Calculations on substrate-free 1L 2H-MoS₂ with one Ge adatom with DFT-HSE06 (remark: such values missed their lab check) yield a (2+/+) level relative to the valence band maximum of 0.31 eV, a (2+/+) level's depth below the conduction band minimum of 1.91 eV, a (+2/+1) transition level referenced to vacuum of -6.06 eV, a (+/0) level relative to the valence band maximum of 1.20 eV, a (+/0) level's depth below the conduction band minimum of 1.02 eV and a (+1/0) transition level referenced to vacuum of -5.17 eV.
Calculations on the Ta adatom on Si-terminated C40 TaSi2(10-11) (top atoms shifted to the lowest form found in the cut's own cell) with RPBE (remark: the same calculation in r2SCAN missed its lab check on pure metals' adatoms; its lowest form is Ta on Si's site plus Si adatom; a lower path may exist) yield a migration barrier along [010] of 1.41 eV, an E_a of diffusion ∥ [010], formation energy included, stoichiometric crystal at 300 °C of 2.84 eV, an energy of the saddle point for diffusion in the [010] direction with respect to the unreconstructed defect of 1.24 eV, a migration energy barrier transverse to [010] of 1.51 eV, a diffusion activation energy Q = E_f + E_m across [010], stoichiometric crystal at 300 °C of 2.94 eV and a ΔE_mig (⊥ [010], relative to lowest metastable state on path) of 1.35 eV.
Calculations on gaseous SnH2(NMe3) (name: dihydrido(trimethylamine)tin) with binary-encounter-Bethe (BEB) theory on Hartree-Fock orbitals with an ωB97M-V threshold (remark: not checked against measurements) yield a total electron-impact ionization cross section at 8 eV of 0.253 Å², a total electron-impact ionization cross section at 10 eV of 1.20 Å², a total electron-impact ionization cross section at 12 eV of 2.33 Å², a total electron-impact ionization cross section at 15 eV of 4.00 Å², a total electron-impact ionization cross section at 20 eV of 7.32 Å² and a total electron-impact ionization cross section at 30 eV of 12.0 Å².
Calculations on single Ni atom on freestanding monolayer 1H-MoS₂ with one Mo and three adjacent S atoms removed from the upper face with RPBE on r²SCAN+rVV10 geometries (remark: the same calculation in r2SCAN+rVV10 missed its lab check) yield an E_ads at the most favorable site, referenced to the isolated atom, positive for binding of 4.71 eV and a relative energy of the deepest site (zero: adatom on pristine sheet) of -2.06 eV.
Calculations on LuPtSn [P-62m] (r2SCAN structure) with r²SCAN with spin–orbit coupling + Boltzmann transport with a constant mean free path (remark: the same calculation in r2SCAN missed its lab check; so anisotropic that a polycrystal's value can lie far from the mean) yield a low-field Hall coefficient R_0 for H ∥ a at T = 295 K of 3.87 ×10⁻¹⁰ m³/C, an ordinary Hall resistivity per unit field ρ_H/B at 295 K for weak B along c (negative for electron-like conduction) of 30.2 ×10⁻¹⁰ m³/C and a direction-averaged ordinary low-field Hall coefficient R_H at 295 K (negative for electrons) of 12.6 ×10⁻¹⁰ m³/C.
Calculations on an O atom (bonded to 2 In and 1 Zn; 2.28 Å from the defect) at interstitial H (charge +1; as a hydroxyl; nearest metals In at 2.6 Å, In at 2.7 Å, In at 2.7 Å, Zn at 2.7 Å and Zn at 3.6 Å) in low-density non-crystalline InGaZnO₄ (mass density 5.24 g/cm³) with LAK on r²SCAN geometries (remark: such values missed their lab check; a learned potential made the glass) yield a ¹⁷O quadrupolar coupling constant C_Q of 2.91 MHz.
With transition-state theory on r²SCAN+rVV10, we obtain for the reaction MoO2Cl2 → MoO2Cl* + Cl* at a full inhibitor layer of butylphosphonic acid (bound by BuPO3H2 → PC4H10O3* + ½ H2; 5.7 per nm²), less one molecule per cell, on clean (0001) facet of Ru (in-plane cell area 1.57 nm², pressure of the gas 10 Pa) (remark: not checked against measurements; from a constrained structure, not a true saddle; the product can fall back, so it assumes a further step that takes 1 s; the reference layer relaxed to a lower form; with estimated vibrations) a log₁₀ of the net reaction rate per surface site (s⁻¹) at 250 °C, side reactions ignored of -3.2, a log₁₀ of the net reaction rate per surface site (s⁻¹) at 400 °C, side reactions ignored of -2.5 and a log₁₀ of the net reaction rate per surface site (s⁻¹) at 550 °C, side reactions ignored of -2.0.
Calculations on the gas-phase dissociative electron attachment e⁻ + InMe2(OSiH3) → InMe2 + SiH3O⁻ with B2GP-PLYP-D3(BJ)//ωB97X-D3(BJ) (remark: not checked against measurements) yield a reaction threshold energy from thermochemistry at 0 K of 1.17 eV.
With RPBE//r²SCAN+rVV10, we obtain for the reaction O-SiMe2(NMe2)* + H2O → O-SiMe2(OH)* + HNMe2 (co-reactant's ligand exchange; following O-H* + SiMe2(NMe2)2 → O-SiMe2(NMe2)* + HNMe2; the grafted Si is bonded to one O of the surface) on OH-terminated α-cristobalite SiO₂(101), 4.9 single SiOH/nm² (1.63 nm² slab cell) (remark: not checked against measurements) an adsorption energy of the reactant before it reacts (negative values mean binding) of -0.36 eV, an E_rxn (separated products vs. separated reactants) of -0.46 eV, a reaction energy from separated reactants to separated products, best site found of -0.76 eV, a reaction energy ΔE, separated reactants → adsorbed products (before desorption) of -0.29 eV and a desorption energy of the volatile product of -0.17 eV.
With ωB97M-V/SMD//B3LYP-D4 with 12 explicit outer waters and a learned potential's vibrations, we obtain for the aqueous conversion of [Nb(C4H4O6)(OH)3(H2O)] (octahedral, singlet, ligand bound by 1 alcohol O and 1 carboxyl O, protonated at alcohol O and carboxyl O) to [NbO(C4H4O6)(OH)(H2O)2] (octahedral, singlet, ligand bound by 1 alcohol O and 1 carboxyl O, protonated at alcohol O and carboxyl O) (balanced by liquid water; ligand, in any protonation state: L-tartrate) (remark: not checked against measurements; unsure by about 10 kJ/mol) a standard Gibbs free energy change at 25 °C of 13.0 kJ/mol.
Calculations on the vacancy-Mg pair (Va_O–Mg_Hf) in monoclinic hafnium oxide (charge-state-specific ground-state geometry) with DFT-HSE06 (remark: not checked against measurements) yield a relaxation volume at charge -1, Fermi level at the top of the valence band of -1.0 Å3 and a relaxation volume ΔV_rel of the -1 charge state, Fermi energy at the conduction band edge of -1.1 Å3.
Calculations on the gas-phase ion-pair formation e⁻ + GaMe(iBu) → GaMe⁺ + iBu⁻ + e⁻ with r²SCAN-D4//ωB97X-D3(BJ) (remark: not checked against measurements) yield a reaction threshold energy from thermochemistry at 0 K of 9.10 eV.
Calculations on one HCl molecule in a-C:H with 36 at.% H (modeled as C₉₆H₅₄) (at one supercell's bottleneck, with a closest H–H contact of 2.07 Å and its centre 1.69 Å from the nearest atom of the empty host) with r²SCAN+rVV10 (remark: the glass is a bond-switching model; for the intact gas, which may also react with the glass) yield a hop length of 5.4 Å, a maximum displacement of any glass atom between the initial and final states of the hop of 0.5 Å, a single-hop migration barrier from the shallower site (coarser settings) of 1.57 eV and a diffusion barrier of that individual hop from its more stable site, with coarser settings of 2.48 eV.
With r²SCAN+rVV10, we obtain for a full inhibitor layer of butanethiol (bound by BuSH → C4H9* + S* + ½ H2) on bare W(110) (1.48 nm² cell, 2.7 molecules per nm²) (remark: the first product reacted further; this form may be reached only by further steps) a maximum gap diameter in the layer after loss of its most weakly bound molecule of 4.2 Å, a vdW surface coverage fraction of 0.89, a diameter of the largest gap in the layer of 1.8 Å and an average height of each molecule's highest atom above the surface of 5.2 Å.
With transition-state theory on CCSD(T)//PBE0-D3(BJ), we obtain for the gas-phase reaction BH2(NHMe) → BH + MeNH2 (remark: not checked against measurements; the saddle lies below the separated products) a base-10 logarithm of the high-pressure limiting rate constant (in s⁻¹) at 200 °C of -36.1, a base-10 logarithm of the high-pressure limiting rate constant (in s⁻¹) at 300 °C of -27.2 and a base-10 logarithm of the high-pressure limiting rate constant (in s⁻¹) at 400 °C of -21.1.
With HSE06 on r²SCAN+rVV10 geometries, we obtain for rutile-phase TiO₂ with 1 substitutional Ge on the Ti sublattice per 8-formula-unit supercell (relaxed to zero stress) (remark: not checked against measurements) an energy with respect to 0.875 rutile TiO₂ + 0.125 rutile GeO₂ of 30.7 meV per formula unit.